Calculated properties

We ran LDA (VWN) on 1T-hafnium diselenide and found that its calculated E_LUMO − E_HOMO is 0.197 eV.

We ran LDA on a neutral Cu interstitial in half-Heusler ScPdSb (F-43m) (24-atom cell) and found that its calculated E_LUMO − E_HOMO is 0.000 eV.

We ran HSE06@PBE on a neutral nitrogen vacancy in lithium nitrate (R3̄c) (40-atom cell) and found that its calculated E_LUMO − E_HOMO is 3.243 eV, its total magnetic moment per cell is 1 μ_B and its largest single-site spin moment (m_max) is 0.268 μ_B.

When a neutral Br vacancy in KNaBr2F8 (I422) (24-atom cell) is calculated with HSE06@PBE, the calculated E_LUMO − E_HOMO is 2.546 eV, the total magnetic moment per cell is 1 μ_B and the largest single-site spin moment (m_max) is 0.364 μ_B.

When laitakarite (Bi₄Se₃) is calculated with LDA, the calculated E_LUMO − E_HOMO is 0.120 eV.

We ran PBE on a neutral nitrogen vacancy (site 3 of 8) in SnGeSi₄N₈ (Pm) (28-atom cell) and found that its calculated E_LUMO − E_HOMO is 0.000 eV.

We ran LDA on tellurium on the antimony site (site 6 of 6) in Ga₅AlSb₆ (P3m1) (1 in 18) and found that its calculated E_LUMO − E_HOMO is 0.000 eV.

When a neutral Pb-on-Te antisite in Pb5Se3Te2 (C2/m) (30-atom cell) is calculated with HSE06 (remark: doubtful: the moment doesn't fit the electron count, so bands are partly filled on this k-mesh), the calculated E_LUMO − E_HOMO is 0.000 eV, the total magnetic moment per cell is 0.502 μ_B and the largest single-site spin moment (m_max) is 0.119 μ_B.

When a neutral germanium vacancy (site 2 of 5) in Ge₅Si₇ (R3) (24-atom cell) is calculated with HSE06 (remark: doubtful: the moment doesn't fit the electron count, so bands are partly filled on this k-mesh), the calculated E_LUMO − E_HOMO is 0.000 eV, the total magnetic moment per cell is 1.25 μ_B and the largest single-site spin moment (m_max) is 0.237 μ_B.

We ran PBE on a neutral Sn vacancy in SnSi4C5 (R3m) (40-atom cell) (remark: doubtful: the moment doesn't fit the electron count, so bands are partly filled on this k-mesh) and found that its calculated E_LUMO − E_HOMO is 0.000 eV.

We ran HSE06 on substitutional nitrogen in a sheet of carbon (under +1.5% of biaxial strain in its plane, 5.56% N) and found that its calculated E_LUMO − E_HOMO is 0.000 eV.

When a neutral Al vacancy in Ga2AlAs2Sb (Imm2) (30-atom cell) is calculated with LDA, the calculated E_LUMO − E_HOMO is 0.000 eV.

We ran HSE06 on neutral fluorine at an interstitial site in Ca₆MnN₅ (P6₃/mcm) (24-atom cell) and found that its calculated E_LUMO − E_HOMO is 1.788 eV, its total magnetic moment per cell is 3 μ_B and its largest single-site spin moment (m_max) is 2.044 μ_B.

When neutral hydrogen at an interstitial site in Sc₅InN₆ (Cmmm) (24-atom cell) is calculated with PBEsol, the calculated E_LUMO − E_HOMO is 0.000 eV.

When phosphorus on the selenium site (next to 1 Bi and 2 Sb) in BiSbSe₂Te (P2/m) (25% P) is calculated with PBE+D3(BJ), the calculated E_LUMO − E_HOMO is 0.000 eV.

We ran LDA on bismuth on the tellurium site (site 1 of 2) in In₃GaTe₂Se₂ (P3m1) (1 in 8) (remark: doubtful: the moment doesn't fit the electron count, so bands are partly filled on this k-mesh) and found that its calculated E_LUMO − E_HOMO is 0.000 eV.

We ran PBEsol on tin on the antimony site in InAlSb₂ (P4̄m2) (under -2.25% of biaxial strain in the (001) plane, 25% Sn) and found that its calculated E_LUMO − E_HOMO is 0.000 eV.

We ran WC on indium on the silicon site (site 4 of 10) in GeSi₅ (P3m1) (10% In) and found that its calculated E_LUMO − E_HOMO is 0.000 eV.

When Ga3Sb2As (Imm2) is calculated with PBE, the calculated E_LUMO − E_HOMO is 0.039 eV.

We ran HSE06@PBE on neutral interstitial silicon in Si₂GeO₆ (C2) (36-atom cell) and found that its calculated E_LUMO − E_HOMO is 2.958 eV.

When a neutral N vacancy (site 7 of 8) in Si5GeN8 (Pm) (42-atom cell) is calculated with r²SCAN+rVV10, the calculated E_LUMO − E_HOMO is 0.519 eV.

When a neutral fluorine vacancy (next to 1 Co, 1 Fe and 2 Na) in Na₂FeCoF₆ (C2/m) (30-atom cell) is calculated with LDA, the calculated E_LUMO − E_HOMO is 0.000 eV.

We ran r2SCAN on cadmium on the gallium site (next to 1 Ga and 3 Te) in a sheet of Ga₂TeSe (25% Cd) and found that its calculated E_LUMO − E_HOMO is 0.000 eV.

We ran PBE on a neutral Ge interstitial in diamond-cubic Ge (Fd-3m) (32-atom cell) (remark: doubtful: the moment doesn't fit the electron count, so bands are partly filled on this k-mesh) and found that its calculated E_LUMO − E_HOMO is 0.000 eV.